DFT results

Formula; Symmetry; Case; Method; Remark; Result
ThZn2; P6/mmm; [1-100]–[11-20] shear strain: +2.4%; LAK; doubtful; mean magnitude of the group velocity on the Fermi surface 3.521 10⁵ m/s
IrCo5; Amm2; at 1.5 GPa; DFT (PBE); doubtful; N(E) within ~0.2 eV of EF 1.096 states/eV per atom
Cs4HfTiCl12; R-3m; at 8 GPa; DFT (PBEsol); -; relative volume variation -23.66 %
Ca2TiRuO6; I4/m; -; MACE-MPA-0 (machine-learned potential); without LO-TO splitting; highest phonon wavenumber at q = 0 (without LO–TO splitting) 760 cm-1